[r²SCAN on HSE06 geometries] BN (F-43m, #216), pair made of oxygen substituting for nitrogen and carbon substituting for boron (ON–CB), charge -1, spin 1/2, about Cs symmetry, nucleus: N with 4 B at 1.54 to 1.59 Å, 2.42 Å from the atom with the most spin: ¹⁴N quadrupole coupling constant e²qQ/h = -0.58 MHz, Voronoi spin population of the atom = 0.016 electrons
[r2SCAN meta-GGA] zinc-blende GaP (F-43m, #216), hydrogen in an interstitial position (H(i)), net magnetization 1 μB (q = 0), 0 μB (q = -1), metastable geometry for q = -1 (remark: one charge is never the lowest (negative U); such barriers missed their lab check, and real ones can be far lower): classical electron-capture energy barrier from the crossing of the configuration-coordinate curves, initial charge 0 = 0.12 eV, electron capture barrier from Marcus theory (initial charge state 0) = 0.09 eV, Marcus barrier height for hole trapping at the defect with charge -1 = 1.27 eV
[ωB97M-V with measured sublimation enthalpies and rev-vdW-DF2's formation energy of the solid] reaction Ni(iPr-amd)2(g) + Al(CH3)3(g) → NiAl(s) + 2 CH3CH(CH3)NC(CH3)NC(CH3)CH3(g) + 3/2 C2H4(g) + 5/2 H2(g), iPr-amd: N,N'-diisopropylacetamidinate (remark: this method missed its lab check): ΔH(298 K) of reaction = 0.88 eV
[r²SCAN+rVV10] amorphous InGaZnO4 surface model (OH coverage = 6.9 nm⁻²), band of the symmetric C-H stretch of CH3 bonded to C (2 modes per cell) at the reacting site before the step O-SiH2(NEt2)* + H2O → O-SiH2(OH)* + HNEt2 (earlier: SiH2(NEt2)2 binds at O-H and loses NEt2 as HNEt2), in-plane cell area of 1.2 nm² (remark: such values missed their lab check in r2SCAN+rVV10; one small patch, and a learned potential made the glass): intensity-weighted band center in the harmonic approximation = 3017 cm⁻¹, anharmonic wavenumber ν̃_anh (Morse approximation) = 2890 cm⁻¹, harmonic wavenumber after deuteration (H → D) = 2167 cm⁻¹
[ωB97X-D3(BJ)] vapor-phase protolysis MoOF4 + (CH3)3CNH2 -> MoO((CH3)3CNH)F3 + HF: newly formed Mo–N bond distance in product 1 = 1.88 Å, Mayer bond index for the Mo-N bond formed in the first product = 1.24, partial atomic charge (Hirshfeld) on Mo in product 1 = 0.99 e, new H–F bond length in the second product = 0.93 Å, MBO(H–F) for the new bond in the second product = 0.97
[HSE06 ΔSCF on r²SCAN+rVV10 geometries] ZrO2(-111) (monoclinic, hydroxylated, bridging OH at 4.5 nm⁻²), O atom (bonded to C; accepting an H bond from O; one of 5 alike) of intact adsorbed dicobalt hexacarbonyl tert-butylacetylene, surface concentration Γ = 0.75 nm⁻² (remark: not checked against measurements; at best metastable, as a reacted form is lower; less sure, as electrons probably drifted into a level that the hole pulls down): core-level O 1s binding-energy shift (relative to O bonded to C in gaseous CCTBA) = -0.64 eV
[LAK on r²SCAN geometries] amorphous Ga-Zn oxide (Ga:Zn = 2:1), O atom (bonded to 1 Ga and 2 Zn; 2.83 Å from the defect) at an O vacancy with one H 2.2 Å away (charge -1; as H on metal; the missing O was bonded to 2 Ga and 1 Zn; the metals nearest to the vacant site are Ga at 1.2 Å, Zn at 1.9 Å, Ga at 2.4 Å, Ga at 2.7 Å and Zn at 3.1 Å) (remark: such values missed their lab check; a learned potential made the glass; metals trap two of the electrons): ¹⁷O quadrupolar coupling constant C_Q = 5.27 MHz
[r²SCAN+rVV10] cubic (zinc blende) Al0.75Sc0.25N with 8.33% cation substitution by Si and 8.33% anion substitution by C, zero pressure, one Al32Sc12Si4C4N44 SQS: cell volume normalized per cation site = 22.61 Å^3
[HSE06 on r²SCAN geometries] Si2N2O (Cmc21, #36), brittle cleavage parallel to the (100) crystallographic plane, sinoite structure, axes c < b < a, a cut that shares one atomic plane's atoms between the two sides, with O outermost on both sides, reconstructed in a cell of 7.33 × 7.33 Å at 97° (remark: not checked against measurements; may depend on the slab's thickness; the clean faces are a reconstruction, which may need heat to form; the slab may have begun to change phase, so it may depend on the thickness): relaxed W_sep (two-surface total, lowest-energy r2SCAN geometry found) = 4.15 J/m^2
[HSE06 hybrid DFT] alpha-Al2O3 (R-3c), Cr on Al's site, charge +1, spin 1, about C1 symmetry, nucleus: Al with 6 O at 1.85 to 1.96 Å, 3.26 Å from the atom with the most spin, mean of 2 alike (remark: the isotropic part lacks core polarization): smallest-magnitude principal value of the ²⁷Al hyperfine tensor = 3.27 MHz, principal ²⁷Al hyperfine coupling of second-largest magnitude = 3.36 MHz, largest-magnitude principal component of A(²⁷Al) = 5.74 MHz
[r2SCAN meta-GGA] Al3Ta (I4/mmm, #139), D0₂₂, shear on (001) along [010] at 8 GPa confining pressure, other stresses relaxed, stress and strain zeroed at the hydrostatic state (remark: past the first instability in r2SCAN): smallest tantalum–aluminum separation at maximum stress between atoms that were neighbours at zero strain = 2.61 Å, d_max(Ta–Al) at peak stress over pairs that are neighbors at zero strain = 3.43 Å, shortest Al–Al bond length at peak stress among bonds present in the unstrained crystal = 2.6 Å, d_max(Al–Al) at peak stress over the neighbour pairs of the undeformed lattice = 3.32 Å
[HSE06 on r²SCAN+rVV10 geometries] wurtzite AlN with 16.7% Ca and 16.7% Zr on the cation sublattice, (0001) thin film, +2% epitaxial strain, one Al32Ca8Zr8N48 SQS supercell, lowest unconstrained path found for ferroelectric switching of 48 f.u.: calculated energy band gap (at the transition state) = 3.01 eV
[DD-r²SCAN] α-quartz SiO2, pair made of hydrogen in an interstitial position and sulfur substituting for oxygen (H(i)–S(O)), net magnetization 1 μB (q = +2), 0 μB (q = +1), metastable geometry for q = +1 (remark: the same atoms are lower as another defect; the pair isn't bound at some charges; such values missed their lab check): lattice relaxation energy in charge state +2, starting from the relaxed structure of charge state +1 = 1.25 eV, mean number of phonons emitted (Huang–Rhys factor) on relaxing in charge state +2 from the charge +1 geometry = 33, effective phonon frequency ħΩ for charge state +2 in the +2/+1 configuration coordinate diagram = 30 meV, lattice relaxation energy in charge state +1, starting from the relaxed structure of charge state +2 = 1.29 eV, mean number of phonons emitted (Huang–Rhys factor) on relaxing in charge state +1 from the charge +2 geometry = 33, effective phonon frequency ħΩ for charge state +1 in the +2/+1 configuration coordinate diagram = 31 meV
[ωB97M-V//ωB97X-D3(BJ)] gas-phase protolysis Ni(tmeda)Cl2 + H2O2 → Ni(tmeda)(OOH)Cl + HCl, tmeda: tetramethylethylenediamine (remark: this method missed its lab check on transition metals' reaction enthalpies): ΔrH(298 K) = 72.4 kJ/mol, molar Gibbs energy change on reaction at 100 °C and a pressure of 1 bar = 79.0 kJ/mol, molar Gibbs energy change on reaction at 200 °C and a pressure of 1 bar = 80.7 kJ/mol, molar Gibbs energy change on reaction at 300 °C and a pressure of 1 bar = 82.3 kJ/mol, molar Gibbs energy change on reaction at 400 °C and a pressure of 1 bar = 83.8 kJ/mol
[GGA-PBEsol] supported Nb_3 cluster on bare RuO2(110), putative ground state, reactive adsorption included (remark: the same calculation in r2SCAN+rVV10 missed its lab check; it reacts with the surface, and a lower structure may well be missing; the program warned about an electronic state; the slab's magnetism may be an artefact): per-atom atomisation energy of the adsorbed cluster into gas-phase atoms, leaving the clean slab = 10.04 eV
[TASK on r²SCAN geometries] Pmc21 MgZnO2 doped with 2.6×10^21 cm^-3 Cl on O sites (6.25% substitution), ordered alloy, periodic array of neutral dopants, site beside 2 Mg and 2 Zn, at the undoped r2SCAN lattice, site symmetry m, no spin-orbit coupling (remark: the same calculation in HSE06 missed its lab check; another form is close in energy, and other methods may prefer it): Drude optical mass parallel to a for the undoped host bands rigidly filled with the same number of conduction electrons = 0.585 mₑ, electron optical effective mass along b from the rigid bands of the pristine host at equal carrier density = 0.621 mₑ, free-carrier optical mass for light polarised along c (rigid-band host, equal electron concentration) = 0.593 mₑ